Computed values

We ran LAK on r²SCAN geometries on a Zn atom (bonded to 5 O at 1.93 to 2.46 Å) in amorphous Ga-Zn oxide (Ga:Zn = 2:1) (defect-free, quenched sample 7) (remark: such values missed their lab check; a learned potential made the glass) and found that its quadrupole coupling C_Q of ⁶⁷Zn is -14.8 MHz.